{"formula": "monoclinic VTeSe4", "sg": "C2/m", "xc": "PBEsol+DMFT", "largest local d moment surviving at long times in the paramagnet [μB]": 1.455, "largest instantaneous d-shell magnetic moment [μB]": 2.193, "mass enhancement m*/m": 2.598}
{"formula": "Sc3NiZn2", "sg": "P4/mmm", "xc": "MACE-MPA-0 (machine-learned potential)", "G_VRH [GPa]": 44.97, "VRH-averaged elastic modulus E [GPa]": 113.1, "elastic stiffness c11 [GPa]": 119.4, "elastic stiffness c12 [GPa]": 52.89, "elastic stiffness c13 [GPa]": 56.49, "elastic stiffness c33 [GPa]": 129.8}
{"formula": "tetragonal MgZr2Al", "sg": "I4/mmm", "case": "V_Mg^× defect, 32-atom cell, from the pure elements", "xc": "PET-OMat-S (machine-learned potential)", "formation enthalpy [eV]": 1.63}
{"formula": "orthorhombic W3ReSe8", "sg": "Imm2", "case": "S_Se defect (site 4 of 4), 1 in 16", "xc": "rVV10", "substitution energy E_sub [eV]": -0.70}
{"formula": "Ca3YAl8", "sg": "P3m1", "case": "Sc substituting for Ca (next to 12 Al and 4 Ca), 1 in 9", "xc": "HSE", "substitution energy E_sub [eV]": -0.32}
{"formula": "rhombohedral Sc3IrO6", "sg": "R-3", "case": "V_Sc^× defect, 40-atom cell", "xc": "DD-RSH-CAM", "calculated E_gap (HOMO-LUMO) [eV]": 2.413, "net spin magnetic moment per cell [μB]": 3, "highest spin moment of any atom [μB]": 0.748}
{"formula": "hexagonal BaHg2Ga3", "sg": "P6/mmm", "xc": "r2SCAN-L", "calculated bandgap [eV]": 0.00}
{"formula": "(001)-oriented tetragonal NiFe surface", "sg": "I4_1/amd", "case": "12.4 Å film", "xc": "GGA-PBEsol", "E_vac − EF [eV]": 4.76}
{"formula": "Hf2ZrS2Se4", "sg": "P3m1", "case": "neutral Zr-on-Hf antisite (next to 3 S and 3 Se), 36-atom cell", "xc": "r2SCAN+rVV10", "average displacement of first-nearest-neighbor atoms away from the defect site [Å]": 0.022, "largest displacement magnitude among host-lattice atoms [Å]": 0.031}
{"formula": "orthorhombic WMoRu5Co", "sg": "Amm2", "xc": "r²SCAN", "density of states within about 0.4 eV of the Fermi energy [states/eV per atom]": 0.869}
{"formula": "Ti4SnPN2", "sg": "P-6m2", "case": "(11-20) surface, 6.2 Å film", "xc": "HSE", "calculated bandgap [eV]": 0.00}
{"formula": "Pd4Al", "sg": "P213", "case": "Ni substituting for Pd (site 1 of 2), 6.25% Ni", "xc": "r2SCAN+rVV10", "density of states within about 0.4 eV of the Fermi energy [states/eV per atom]": 0.666}
{"formula": "tetragonal HfTi2Ge2", "sg": "P4/mbm", "xc": "GGA-PBEsol", "density of states within about 0.4 eV of the Fermi energy [states/eV per atom]": 0.725}
{"formula": "orthorhombic La3PAs2", "sg": "Immm", "xc": "r²SCAN", "cell parameter a [Å]": 4.349, "b lattice parameter [Å]": 6.156, "lattice parameter c [Å]": 13.06, "ρ_calc [g/cm^3]": 5.677, "average nearest-neighbor distance ⟨dNN⟩ [Å]": 3.062, "mean nearest-neighbour (NN) distance of lanthanum for a coordination number of 6 [Å]": 3.077}
{"formula": "orthorhombic KMgTlSiTe4", "sg": "I222", "case": "Se_Te defect, 1 in 16", "xc": "PET-OMat-S (machine-learned potential)", "substitution energy E_sub [eV]": -0.54}
{"formula": "orthorhombic HfPdGe", "sg": "Pnma", "xc": "GGA-PBEsol", "Debye temperature (elastic) [K]": 347.4}
{"formula": "trigonal nickel monoaluminide", "sg": "P-3m1", "case": "V_Ni^× defect (next to 12 Ni), 54-atom cell, Al-rich", "xc": "r²SCAN", "remark": "doubtful: the cells may be in different spin or electronic states, so their differences needn't come from the stated change", "formation enthalpy [eV]": 0.71}
{"formula": "orthorhombic La4Ag3AuSi4", "sg": "Imm2", "xc": "GGA-PBEsol", "remark": "doubtful: the cell and its end members may not have kept one structure", "formation energy referenced to the P63/mmc phases of LaAuSi and LaAgSi [meV atom⁻¹]": 1.746}
{"formula": "monoclinic CrAlSe3", "sg": "P2_1/m", "case": "sheet, 1 layer", "xc": "revTPSS", "net magnetization [μB/atom]": 0.60}
{"formula": "Ba2Sr8Mg", "sg": "C2/m", "xc": "r2SCAN+SOC", "density of states within about 0.4 eV of the Fermi energy [states/eV per atom]": 1.353}
{"formula": "(100)-oriented tetragonal RbNa2SbO4 surface", "sg": "I-42m", "case": "5.9 Å film", "xc": "r2SCAN+D3(BJ)-ATM", "surface energy [J m⁻²]": 0.61}
{"formula": "(11-20)-oriented hexagonal CaLaNi4Ge2 surface", "sg": "P-6m2", "case": "8.1 Å film", "xc": "r2SCAN+rVV10", "E_vac − EF [eV]": 3.74}
{"formula": "(110)-oriented tetragonal VPd3Cu2 surface", "sg": "P4/mmm", "case": "11.6 Å film", "xc": "r²SCAN", "density of states within about 0.2 eV of the Fermi energy [states/eV per atom]": 0.786}
{"formula": "hexagonal SrNi2Al9", "sg": "P6/mmm", "case": "V_Al^× defect (2-fold site), 24-atom cell", "xc": "AM05", "density of states within about 0.4 eV of the Fermi energy [states/eV per atom]": 0.279}